[DFT-r2SCAN] monoclinic VCdCsO4 in P21: O 2p electron count per atom (filled states) = 5.0, normalized first moment of the occupied O 2p projected density of states about the VBM = -1.77 eV
[DFT-r2SCAN] cubic RhFeHf2 in Fm-3m: Hf 5d contribution to N(E_F) in states per eV per Hf atom = 0.43, Fe 3d contribution to N(E_F) in states per eV per Fe atom = 0.33, Rh 4d contribution to N(E_F) in states per eV per Rh atom = 0.29